First-principles data

With MACE-MPA-0 (machine-learned potential), we obtain for tetragonal MgCdSi2P4 in I-4 a formation energy of -0.33 eV/atom.
With LDA, we obtain for orthorhombic Cd2SeSO8 in Amm2 (periodic 1/1 multilayer) (remark: doubtful: it includes the strain energy of another functional's geometry) a formation energy of -1.37 eV/atom.
With SevenNet-l3i5 (machine-learned potential), we obtain for hexagonal BaAsP in P6/mmm (periodic 1/1 multilayer) a formation energy of -0.64 eV/atom.
With TPSS, we obtain for orthorhombic ZrSi2CGe2 in Imm2 (remark: doubtful: it includes the strain energy of another functional's geometry) a formation energy of 0.10 eV/atom.